Simulation summary

MoNiAg₂Al₆ in No. 38 (uniaxial [100] strain of -2%) was studied in PBEsol, where its D(E) averaged from about 0.2 eV below to about 0.2 eV above EF equals 0.338 states/eV per atom, its ΔE vs. the undeformed cell equals 2.149 meV atom⁻¹ and its longitudinal stress in uniaxial tension (+) or compression (−) equals -2.427 GPa. Within MS-PBEl, PtNiAl₂ in No. 119 is found to have a D(E) averaged from about 0.2 eV below to about 0.2 eV above EF of 0.232 states/eV per atom, an average electron speed at the Fermi level of 7.942 10⁵ m/s and an energy relative to the Fm3̄m phase of 56.07 meV atom⁻¹. TiMo2TaSi4 in Pmm2 (-1.2% biaxial strain in the (100) plane) was studied in r2SCAN (remark: doubtful), where its D(E) averaged from about 0.2 eV below to about 0.2 eV above EF equals 0.407 states/eV per atom and its ΔE vs. the undeformed cell equals 4.696 meV atom⁻¹. Co₄CuAl₃ in No. 166 was studied in TASK, where its D(E) averaged from about 0.2 eV below to about 0.2 eV above EF equals 0.560 states/eV per atom. Within PBEsol, YNbGe in No. 139 is found to have a D(E) averaged from about 0.2 eV below to about 0.2 eV above EF of 1.119 states/eV per atom. Sc2SnN in P63/mmc was studied in revTPSS, where its D(E) averaged from about 0.2 eV below to about 0.2 eV above EF equals 0.316 states/eV per atom. Within GFN1-xTB (tight binding), 1T-TiS₂ in No. 164 (uniaxial [0001] strain of -2%) (remark: doubtful: it relaxed to a cell whose proportions differ from the given one's by over 8%) is found to have a D(E) averaged from about 0.2 eV below to about 0.2 eV above EF of 1.742 states/eV per atom, an average electron speed at the Fermi level of 0.521 10⁵ m/s, a ΔE vs. the undeformed cell of 2.023 meV atom⁻¹ and a longitudinal stress in uniaxial tension (+) or compression (−) of -1.439 GPa. Within r2SCAN, TlGeTe₃ in No. 11 (at p = 1 GPa) (remark: doubtful: the cells may differ in a second way, such as a distortion that only some of them made, so their differences needn't come from the stated change) is found to have a D(E) averaged from about 0.2 eV below to about 0.2 eV above EF of 0.376 states/eV per atom. ordered Sc₃Ga₀.₅Al₀.₅ in No. 187 was studied in r2SCAN, where its D(E) averaged from about 0.2 eV below to about 0.2 eV above EF equals 1.530 states/eV per atom. Within PBEsol, RbKSc₂P₂O in No. 107 is found to have a D(E) averaged from about 0.2 eV below to about 0.2 eV above EF of 0.202 states/eV per atom. Within OFR2, In₃Ag₂Co₂Sb₃ in No. 156 (at p = 4 GPa) is found to have a D(E) averaged from about 0.2 eV below to about 0.2 eV above EF of 0.493 states/eV per atom. Within r2SCAN, Nb6AlSnC2 in Fm-3m is found to have a D(E) averaged from about 0.2 eV below to about 0.2 eV above EF of 1.433 states/eV per atom. Within LDA, a two-dimensional (2D) nanosheet of SnZrS₂Se₂ (lattice fixed to that of SnGeS₂Se₂) is found to have a D(E) averaged from about 0.2 eV below to about 0.2 eV above EF of 0.163 states/eV per atom. Within r2SCAN, Ti3SbO2 in P-3m1 (at 6 GPa) is found to have a D(E) averaged from about 0.2 eV below to about 0.2 eV above EF of 0.762 states/eV per atom. Within r2SCAN, Ir₃Zn₄ in No. 166 is found to have a D(E) averaged from about 0.2 eV below to about 0.2 eV above EF of 0.596 states/eV per atom. MnPd₃Cu₄ in No. 71 was studied in PBEsol, where its D(E) averaged from about 0.2 eV below to about 0.2 eV above EF equals 0.326 states/eV per atom, its spin polarisation of the electronic states near the Fermi level equals -22.88 % and its maximum site-projected spin moment equals 3.784 μB. AuSb₂ in No. 225 was studied in PBEsol, where its D(E) averaged from about 0.2 eV below to about 0.2 eV above EF equals 0.326 states/eV per atom, its average electron speed at the Fermi level equals 11.23 10⁵ m/s, its second-order elastic constant C11 equals 94.50 GPa, its second-order elastic constant C12 equals 78.84 GPa and its second-order elastic constant C44 equals -8.41 GPa. Ca3Zn3Hg in Imm2 was studied in WC, where its D(E) averaged from about 0.2 eV below to about 0.2 eV above EF equals 0.713 states/eV per atom. Pd5Hg in C2/m was studied in r2SCAN, where its D(E) averaged from about 0.2 eV below to about 0.2 eV above EF equals 1.339 states/eV per atom. Within HSE06, Pu₂Rh₂In in No. 127 (uniaxial [100] strain of +2.4%) is found to have a D(E) averaged from about 0.2 eV below to about 0.2 eV above EF of 0.446 states/eV per atom, a spin polarisation of the electronic states near the Fermi level of 20.11 % and a maximum site-projected spin moment of 4.694 μB. Within rMS-RPBEl, Mg₂Ti₄CN in No. 164 (uniaxial [0001] strain of -2%) is found to have a D(E) averaged from about 0.2 eV below to about 0.2 eV above EF of 0.628 states/eV per atom, a ΔE vs. the undeformed cell of 3.762 meV atom⁻¹ and a longitudinal stress in uniaxial tension (+) or compression (−) of -3.966 GPa. NiSi₂P₃ in No. 44 (uniaxial [001] strain of +3%) was studied in r2SCAN, where its D(E) averaged from about 0.2 eV below to about 0.2 eV above EF equals 0.198 states/eV per atom, its ΔE vs. the undeformed cell equals 6.542 meV atom⁻¹ and its longitudinal stress in uniaxial tension (+) or compression (−) equals 4.267 GPa. In₄NP₂As in No. 25 was studied in mBEEF, where its D(E) averaged from about 0.2 eV below to about 0.2 eV above EF equals 0.018 states/eV per atom. Hf2FeIr3 in Cmmm (+0.75% uniaxial strain along [001]) was studied in N12, where its D(E) averaged from about 0.2 eV below to about 0.2 eV above EF equals 0.758 states/eV per atom, its spin polarisation of the electronic states near the Fermi level equals -32.55 %, its maximum site-projected spin moment equals 1.785 μB, its ΔE vs. the undeformed cell equals 0.444 meV atom⁻¹ and its longitudinal stress in uniaxial tension (+) or compression (−) equals 1.205 GPa. Fe₃Al in No. 225 (uniaxial [110] strain of -0.75%) was studied in r2SCAN (remark: doubtful: the cells may differ in a second way, such as a distortion that only some of them made, so their differences needn't come from the stated change), where its D(E) averaged from about 0.2 eV below to about 0.2 eV above EF equals 0.609 states/eV per atom, its average electron speed at the Fermi level equals 3.982 10⁵ m/s, its spin polarisation of the electronic states near the Fermi level equals -43.47 %, its maximum site-projected spin moment equals 2.656 μB, its orbital magnetic moment μL of the most magnetic species equals 0.049 μB and its ΔE vs. the undeformed cell equals -9.347 meV atom⁻¹. Measurements on unstrained Fe3Al (Fm-3m) find an ordered moment of 2.2 μB (for Fe, Fe site with eight Fe neighbours). FePb in No. 191 (uud state) was studied in AM05, where its D(E) averaged from about 0.2 eV below to about 0.2 eV above EF equals 1.256 states/eV per atom, its spin polarisation of the electronic states near the Fermi level equals 8.83 %, its maximum site-projected spin moment equals 1.981 μB and its energy relative to the FM-initialized state equals 168.3 meV per Fe atom. Within TM, CrPd₃ in No. 139 (at p = 10 GPa) is found to have a D(E) averaged from about 0.2 eV below to about 0.2 eV above EF of 1.094 states/eV per atom, a spin polarisation of the electronic states near the Fermi level of 45.81 % and a maximum site-projected spin moment of 2.689 μB. Fe3Zn in Fm-3m was studied in r2SCAN, where its D(E) averaged from about 0.2 eV below to about 0.2 eV above EF equals 0.420 states/eV per atom, its average electron speed at the Fermi level equals 4.855 10⁵ m/s, its spin polarisation of the electronic states near the Fermi level equals -26.15 % and its maximum site-projected spin moment equals 2.872 μB. Within LDA (VWN), SrCaFePbO₆ in No. 216 is found to have a D(E) averaged from about 0.2 eV below to about 0.2 eV above EF of 0.456 states/eV per atom, a spin polarisation of the electronic states near the Fermi level of -78.19 % and a maximum site-projected spin moment of 2.671 μB. V₅Si in No. 65 (biaxially strained by +2% in the (001) plane) was studied in r2SCAN, where its D(E) averaged from about 0.2 eV below to about 0.2 eV above EF equals 0.818 states/eV per atom, its ΔE vs. the undeformed cell equals 8.681 meV atom⁻¹ and its mean in-plane stress (negative in compression) equals 5.700 GPa. Ni₃ZnAl₂ in No. 123 was studied in SG4, where its D(E) averaged from about 0.2 eV below to about 0.2 eV above EF equals 0.464 states/eV per atom. Within v2-sregTM, PtSi₄ in No. 68 is found to have a D(E) averaged from about 0.2 eV below to about 0.2 eV above EF of 0.101 states/eV per atom.